crystal & symmetry & theory & remark & top zone-centre optical mode [1/cm] \\
\hline
rhombohedral In3Al2AsSb4 & R3m & PET-OMat-S (machine-learned potential) & without LO-TO splitting & 335 \\
triclinic InSeH & P1 & rVV10 & doubtful: the differences between the cells may be largely numerical noise or rounding; without LO-TO splitting & 4265 \\